HSE06 run on InMgF₅ (space group Immm, #71) finished: E_form = -3.02 eV/atom
r2SCAN run on Ru₂CuNi₂Co₂ (space group Pm, #6) finished: E_form = 0.18 eV/atom
LDA run on Nb3Pt5 (space group P4/mmm) finished: electronic DOS in a window of about ±0.2 eV centered on the Fermi energy = 0.658 states/eV per atom
GW (G0W0@PBE) run on Sn6H18F2N2Pd (space group C2/m), at 3 GPa finished: calculated minimum direct band gap = 3.393 eV
HSE06 run on ZnCdSiO₄ (space group P2/m, #10) finished: energy at which optical absorption first reaches 10 per micrometre = 4.761 eV, power reflection coefficient at 589 nm = 10.24 %, RI at 589 nm = 1.941, extinction coefficient at 589 nm = 0.000, RI at 193 nm = 2.051, extinction coefficient at 193 nm = 0.446
PBEsol run on Sr2Rh2Co (space group Immm) finished: magnetic moment = 0.41 μ_B/atom
RPA@r2SCAN run on CoMoTaTi (space group F-43m, #216) finished: E_form = -0.20 eV/atom
PBEsol run on Co₅Ir₂Pt₃ (space group P3m1, #156), biaxial ε∥ = +0.75%, (0001) plane (remark: doubtful) finished: energy relative to the unstrained structure = 2.071 meV atom⁻¹
PBEsol run on PbGeSeO6 (space group P312) finished: atomic volume = 12.8 Å³/atom
r2SCAN run on WTaCN (space group P3m1, #156) finished: electronic DOS in a window of about ±0.2 eV centered on the Fermi energy = 0.364 states/eV per atom
evGW0@r2SCAN run on Ba₂SBr₂ (space group R-3m, #166), at the lattice parameters of Pb₂SBr₂ finished: calculated energy gap = 4.76 eV
HSE06 run on PtIr (space group I4₁/amd, #141) finished: calculated energy gap = 0.00 eV
PBEsol run on Cr₂ThGe₂ (space group I4/mmm, #139), P = 7.5 GPa finished: ΔV/V = -5.298 %
PBEsol run on Cu₂EuBaSe₂F₂ (space group P4mm, #99), biaxial ε∥ = -1%, (001) plane finished: magnetic moment = 0.87 μ_B/atom
HSE06 run on ordered LiSr₀.₅Ca₀.₅MgSiN₃ (space group C2, #5) finished: calculated minimum direct band gap = 4.546 eV, harmonic mean of the directional hole effective masses = 1.285 m₀
AM05 run on fcc Co finished: magnetic moment = 1.60 μ_B/atom; vs lab value: saturation moment per atom = 1.751 μB (β)